DFT results

compound  symmetry  method  bulk modulus [GPa]
Sr₄SnO₆  R3̄c  MACE-MPA-0 (machine-learned potential)  89